Computed values

Al3CoNiPtZr3 (P3), neutral aluminum vacancy, supercell size: 27 atoms, reference: pure elements by DFT (PBEsol) → ΔEf 2.98 eV
BiLiO6Sc2 (R3), neutral scandium vacancy (site 2 of 2), supercell size: 40 atoms, reference: pure elements by DFT (r2SCAN) → ΔEf 13.31 eV
PdBiS (P213), neutral Pd-on-S antisite, 24-atom cell, from the pure elements by DFT (r2SCAN) → ΔEf 1.42 eV
AlLa9Sn2 (P4/mmm), neutral aluminum antisite on the tin site, supercell size: 24 atoms, reference: pure elements by PET-OMAD-S (machine-learned potential) → ΔEf 1.36 eV
Hf3N8TiZr4 (Cm), neutral nitrogen interstitial, supercell size: 48 atoms, reference: pure elements by PET-OMAD-S (machine-learned potential) → ΔEf 3.02 eV
Co2In4La3 (P3), neutral indium antisite on the cobalt site (9-fold site), supercell size: 27 atoms, reference: pure elements by PET-OMat-S (machine-learned potential) → ΔEf 0.17 eV
CuGeSr (P-6m2), neutral interstitial helium, supercell size: 24 atoms, reference: pure elements by r2SCAN+D3(BJ)-ATM+SOC → ΔEf 0.88 eV
C4Ge2Si5Sn (Pm), neutral silicon vacancy (site 3 of 5), supercell size: 24 atoms, reference: pure elements by r2SCAN+SOC → ΔEf -1.10 eV
Cr4ScW (F-43m), neutral chromium vacancy, supercell size: 24 atoms, reference: pure elements by DFT-LDA (remark: doubtful: it includes the strain energy of another functional's geometry) → ΔEf 3.35 eV
BHf4N3 (Pm-3m), neutral nitrogen vacancy, supercell size: 32 atoms, reference: pure elements by DFT (r2SCAN) (remark: doubtful) → ΔEf 3.88 eV
Ba3Co4Ge4 (I-43m), neutral cobalt interstitial, supercell size: 33 atoms, reference: pure elements by SOGGA (remark: doubtful: it includes the strain energy of another functional's geometry) → ΔEf 2.08 eV
AlCsF6Hg (P312), neutral fluorine interstitial, supercell size: 27 atoms, reference: pure elements by r2SCAN+D3(BJ)-ATM (remark: doubtful: it includes the strain energy of another functional's geometry) → ΔEf 0.18 eV
La2Ni3ZnSi4 (P-4m2), neutral Si interstitial, 30-atom cell, from the pure elements by BEEF-vdW (remark: doubtful: it includes the strain energy of another functional's geometry) → ΔEf 2.08 eV
GaAlSe3, neutral Al-on-Ga antisite in a sheet, 60-atom cell, from the pure elements by hybrid DFT (HSE06) (remark: doubtful: it includes the strain energy of another functional's geometry) → ΔEf -0.73 eV
ClCs4I3 (Cmmm), neutral iodine interstitial, supercell size: 32 atoms, reference: pure elements by DFT-LDA (remark: doubtful: it includes the strain energy of another functional's geometry) → ΔEf -0.29 eV
NaPdTl2F6 (I4/mmm), neutral F interstitial, 30-atom cell, from the pure elements by r2SCAN+SOC (remark: doubtful: it includes the strain energy of another functional's geometry) → ΔEf -1.32 eV